Computed values

HfCs2F6 (Fm-3m) by HSE06 → calculated VBM–CBM gap 9.20 eV
VCr2O7 (P1) by r2SCAN+U → calculated direct band gap 1.34 eV
Cs2SrCaBi2 (P-4m2) by r2SCAN+rVV10 → net magnetic moment μ 0.00 μB per atom
MnFeF5 (C2), transition: Curie by r2SCAN+U fit to orders, mean field → mean-field Curie temperature from energy mapping 422 K
UTa5Si3 (C222) by PBE → net magnetic moment μ 0.00 μB per atom
AgPbSeF (Cmme) by r2SCAN+rVV10 → ρ 8.28 g/cc, energy relative to competing phases 25 meV atom⁻¹, energy of cohesion 3.63 eV per atom
zinc-blende MnSe (F-43m) by r2SCAN → maximum local magnetic moment 4.25 μ_B, magnetization 0.00 T, energy change from FM to the most stable non-FM ordering -137 meV per magnetic atom
LaPtAs (I4/mmm) by PBE → net magnetic moment μ 0.00 μB per atom
Al3Cu2AsSe4 (P-4m2) by r2SCAN → ρ 4.55 g/cc, energy of cohesion 3.87 eV per atom
NiZnF6 (R-3) by r2SCAN → ρ 4.47 g/cc, energy relative to competing phases -99 meV atom⁻¹, energy of cohesion 3.48 eV per atom
SnPbCa2Te4 (P4/mmm) by r2SCAN → V/N 33.2 A^3/atom
BiPbCsF6 (P3m1) by PBE0 → calculated direct band gap 6.28 eV, ρ 6.26 g/cc